First-principles data

HSE06-D3(BJ)//r2SCAN+rVV10 run on α-cristobalite SiO2(101) with 4.9 single Si-OH groups per nm², reaction O-Hf(C5H5)(NMe2)2* + NH3 → O-Hf(NH2)(NMe2)2* + CpH (co-reactant's ligand exchange; following O-H* + HfCp(NMe2)3 → O-Hf(C5H5)(NMe2)2* + HNMe2; the grafted Hf is bonded to one O of the surface), slab model with a 1.63 nm² lateral cell (remark: r2SCAN+rVV10 missed its lab check on barriers; a barrierless path may exist; a higher saddle may lie on the way) finished: activation barrier from the adsorbed state = 1.59 eV, ETS relative to separated reactants = 0.86 eV, reverse barrier height with respect to the products in their adsorbed state = 0.45 eV, overall kinetic barrier for reaction and desorption (largest cumulative climb between any state and a later one) = 1.71 eV